Q: What does optB88-vdW on rev-vdW-DF2 geometries give for an ordered monolayer of the phosphonic acid C11H25O3P (R-PO(OH)2 → RPO3H* + H*, R = undecyl, H* on a surface anion) on bare wurtzite ZnO(10-10) (2.39 molecules per nm², 2 per cell) (remark: not checked against measurements; protons moved, so the layer isn't quite the equation's product)?
A: The ΔE_rxn per molecule (vs uncoated surface + gas, negative if favourable) is -4.43 eV.